Calculated properties

LiMn2Rh3 [No. 123] was studied in PBEsol+DMFT, where its largest local d moment surviving at long times in the paramagnet equals 3.680 μ_B and its largest instantaneous d-shell magnetic moment equals 3.837 μ_B. Sc3GeN [No. 221] (at 12 GPa) was studied in MS-B86bl, where its mean atomic volume equals 15.4 Å^3/atom. Ga8Te5Se3 [No. 6] (Pm order with 47% unlike pairs) was studied in B3PW91 (remark: doubtful: it includes the strain energy of another functional's geometry), where its configurational energy relative to the ordered Pm structure containing 36% unlike pairs equals -4.150 meV/atom. HfFeBC [No. 129] (+4.5% biaxial strain in the (001) plane) was studied in DFT (LDA) (remark: not the ground state), where its N(E) within ~0.2 eV of EF equals 0.464 states/eV per atom, its spin polarization around the Fermi energy equals -60.44 % and its largest single-site spin moment (m_max) equals 1.226 μ_B. Within DFT (LDA), Hf2MnCo3 [No. 166] (-1.5% biaxial strain in the (0001) plane, other dimensions held) is found to have a N(E) within ~0.2 eV of EF of 1.086 states/eV per atom, a spin polarization around the Fermi energy of 6.19 % and a largest single-site spin moment (m_max) of 1.219 μ_B. Within r2SCAN+rVV10, CrMn3Te8 [No. 166] is found to have a magnetic moment of 0.98 μ_B/atom. Within OFR2, K2MnFCl4 [P4/mmm] is found to have a N(E) within ~0.2 eV of EF of 0.284 states/eV per atom, a spin polarization around the Fermi energy of 100 % and a largest single-site spin moment (m_max) of 3.777 μ_B. Within DFT-r2SCAN, SnPb2Si13 [No. 111] (+1.2% biaxial strain in the (001) plane) is found to have a mean atomic volume of 23.2 Å^3/atom. Fe5Pb [P4/mmm] was studied in MS1, where its computed energy gap equals 0.00 eV. Within DFT-HSE06, NaLiHfF6 [No. 149] is found to have a computed minimum vertical band gap of 10.13 eV. Within MACE-MPA-0 (machine-learned potential), NbRhCoCu [F-43m] is found to have a mean atomic volume of 13.8 Å^3/atom. Within DFT-r2SCAN, ScCu4Sn [No. 216] is found to have a formation energy from the elements of -0.21 eV/atom.